compound; system; method; remark; result
Ge(110), with one H on each top Ge atom; "etch step Br2(g) → Br (on a further H) + Br (on the site's own Ge and its neighbour Ge), with the surface's Ge-Ge (the named bond) and Ge-Ge and Ge-H parted, which frees HBr (the first reaction of Br2 near the Ge-Ge back bond of (*Ge)(*GeH)GeBr2; once the site has reacted with 1 HBr), 1.36 nm² cell"; transition-state theory on r2SCAN+rVV10; "this method missed its lab check on barriers; a lower path may exist; another bond may react more easily"; "log10 of the rate per vacant site in s⁻¹ for barrier crossing from the gas phase, 1 Torr and 25 °C 2.3; log10 of the rate per vacant site in s⁻¹ for barrier crossing from the gas phase, 1 Torr and 250 °C 2.3; log10 of the rate per vacant site in s⁻¹ for barrier crossing from the gas phase, 1 Torr and 600 °C 2.4; common logarithm of the elementary-step rate constant in s⁻¹ at 25 °C, referenced to the adsorbed state 5.1; common logarithm of the elementary-step rate constant in s⁻¹ at 250 °C, referenced to the adsorbed state 8.3; common logarithm of the elementary-step rate constant in s⁻¹ at 600 °C, referenced to the adsorbed state 10.0"
amorphous SiO2 with 4.1 F per nm²; "etch step (*O)SiF3 + H2O(g) → *OH + SiF3(OH)(g) (H2O breaking the last Si-O back bond; once the site has reacted with 2 HF), at the Si that starts bonded to F at 1.56, F at 1.57, F at 1.57 and O at 1.60 Å, whose 1.60 Å bond breaks, 1.45 nm² cell"; transition-state theory on rev-vdW-DF2//r2SCAN+rVV10; "r2SCAN+rVV10 missed its lab check on barriers; one patch of a glass that a learned potential made; one site of one small amorphous model; the surface is metastable, as it has a lower form"; "base-10 logarithm of the reaction rate in s⁻¹ per unoccupied site, starting from the gaseous reactant at 1 Torr and 25 °C -7.4; base-10 logarithm of the reaction rate in s⁻¹ per unoccupied site, starting from the gaseous reactant at 1 Torr and 250 °C -3.5; base-10 logarithm of the reaction rate in s⁻¹ per unoccupied site, starting from the gaseous reactant at 1 Torr and 600 °C -1.4; decadic logarithm of the barrier-crossing rate constant in s⁻¹ from the adsorbed state at 25 °C -5.8; decadic logarithm of the barrier-crossing rate constant in s⁻¹ from the adsorbed state at 250 °C 1.6; decadic logarithm of the barrier-crossing rate constant in s⁻¹ from the adsorbed state at 600 °C 5.5"
H-covered Si(111) with one adatom bound to each topmost Si; etch step (*Si)GeH2Cl + H2O(g) → *SiH + GeH2Cl(OH)(g) (H2O breaking the last Ge-Si back bond), simulation cell of 1.15 nm²; transition-state theory on rev-vdW-DF2//r2SCAN+rVV10; "r2SCAN+rVV10 missed its lab check on barriers; a lower path may exist"; "base-10 logarithm of the reaction rate in s⁻¹ per unoccupied site, starting from the gaseous reactant at 1 Torr and 25 °C -23.1; base-10 logarithm of the reaction rate in s⁻¹ per unoccupied site, starting from the gaseous reactant at 1 Torr and 250 °C -12.3; base-10 logarithm of the reaction rate in s⁻¹ per unoccupied site, starting from the gaseous reactant at 1 Torr and 600 °C -6.4; decadic logarithm of the barrier-crossing rate constant in s⁻¹ from the adsorbed state at 25 °C -17.8; decadic logarithm of the barrier-crossing rate constant in s⁻¹ from the adsorbed state at 250 °C -5.8"
2×1-reconstructed Si0.5Ge0.5(100) surface, one Cl per dimer atom; "etch step (*Si)SiCl3 + Cl(g) → *Si• + SiCl4(g) (Cl• breaking the last Si-Si back bond; once the site has reacted with 2 Cl2), starting bonds around one Si of the site, in Å: r(Si–Cl) = 2.05, 2.06 and 2.06, r(Si–Si) = 2.46, lateral cell area 1.22 nm²"; transition-state theory on HSE06-D3(BJ)//r2SCAN+rVV10 with a CCSD(T) cluster correction; "this method missed its lab check on barriers; includes the strain of a crowded layer; one random arrangement of the alloy; semilocal DFT tends to lower or remove radicals' barriers; without the halogen atom's spin-orbit coupling"; "log10 of the rate per vacant site in s⁻¹ for barrier crossing from the gas phase, 1 Torr and 25 °C -3.8; log10 of the rate per vacant site in s⁻¹ for barrier crossing from the gas phase, 1 Torr and 250 °C -0.4; log10 of the rate per vacant site in s⁻¹ for barrier crossing from the gas phase, 1 Torr and 600 °C 1.5"